surface decomposition of AlH2Cl* to AlHCl* + H* on the Al termination of Al3Ta(110) was studied in harmonic transition-state theory on optB88-vdW//rev-vdW-DF2 (remark: the same calculation in rev-vdW-DF2 missed its lab check on barriers), where its log10 of the forward rate constant in s⁻¹ at 200 °C equals 6.1, its log10 of the forward rate constant in s⁻¹ at 300 °C equals 7.5, its log10 of the forward rate constant in s⁻¹ at 400 °C equals 8.4 and its common logarithm of the reaction probability per molecule striking the surface from the gas at 300 °C equals 0.0.
A surface Ta atom (bonded to 10 Ta, and to 2 C and Ru of the adsorbate; 0.1 Å above the adsorbate-free surface's top heavy atom) beside the adsorbed product of the step Ru(dmbd)(CO)3 → Ru(dmbd)(CO)2* + CO* (dmbd = 2,3-dimethylbutadiene) on bare (110)-oriented tantalum surface (surface concentration Γ = 0.81 nm⁻²) was studied in r2SCAN+rVV10 (remark: the product may have lower forms), where its min. Ta-Ta bond distance equals 2.80 Å, its largest bond length d(Ta–Ta) equals 3.54 Å, its shortest surface–adsorbate Ta–C distance equals 2.04 Å, its longest surface–adsorbate Ta–C bond equals 2.13 Å and its d(Ta–Ru_ads) equals 2.72 Å.